Computed values

Calculations on Ba2Cu4Zn5 [C2/m, #12] with r2SCAN+SOC yield a DOS near EF (about ±0.4 eV) of 0.443 states/eV per atom. With DFT (PBEsol), we obtain for a W atom occupying a Bi lattice site (W_Bi) in Ag2SnBiTe4 [P2/m, #10] (1/4 substitution) (remark: doubtful: a missing or small moment may come from starting with too little spin, or none) a DOS near EF (about ±0.4 eV) of 0.372 states/eV per atom. Calculations on MgVRu2 [P4/mmm, #123] with TASK yield a DOS near EF (about ±0.4 eV) of 0.616 states/eV per atom. Calculations on In8N2As4BiSb [Cm, #8] with DFT (r2SCAN) yield a DOS near EF (about ±0.4 eV) of 0.138 states/eV per atom and an E_mix (ref. In4NAs2Sb and In4NAs2Bi, both P3m1) of 0.828 meV per atom. Calculations on neutral Xe in an interstitial position (Xe_i) in CaScSb [P4/nmm, #129] (24-site supercell) with hybrid DFT (HSE06) yield a DOS near EF (about ±0.4 eV) of 0.518 states/eV per atom. With DFT (r2SCAN), we obtain for a neutral vacancy on the Zn sublattice (V_Zn) (site 2 of 4) in Zn7Ga3 [P-1, #2] (30-site supercell) (remark: doubtful) a DOS near EF (about ±0.4 eV) of 0.239 states/eV per atom. With EV93, we obtain for a Pb atom occupying a Ti lattice site (Pb_Ti) in corundum-type titanium(III) oxide [R-3c, #167] (1/16 substitution) (remark: doubtful: the average over energy may be far from the value at the Fermi level itself, and can even change the other way) a DOS near EF (about ±0.4 eV) of 0.517 states/eV per atom. Calculations on neutral N in an interstitial position (N_i) in Ni2AgAl3 [P4/mmm, #123] (24-site supercell) with TASK yield a DOS near EF (about ±0.4 eV) of 0.334 states/eV per atom. Calculations on Y4Ni2SnGe4 [P-1] with DFT (PBEsol) yield a DOS near EF (about ±0.4 eV) of 0.483 states/eV per atom. Calculations on a neutral vacancy on the vanadium sublattice (v_V) (site 2 of 7) in V15Co [Cmmm, #65] (32-site supercell) with DFT (r2SCAN) yield a DOS near EF (about ±0.4 eV) of 1.422 states/eV per atom. With BLYP, we obtain for CoMn [Pm-3m] a DOS near EF (about ±0.4 eV) of 0.853 states/eV per atom, an electron spin polarization in an energy window around EF of 74.18 % and a highest spin moment of any atom of 2.858 Bohr magnetons. With r2SCAN+SOC, we obtain for BaZn3Ga4 [P4/mmm, #123] (remark: doubtful) a DOS near EF (about ±0.4 eV) of 0.349 states/eV per atom.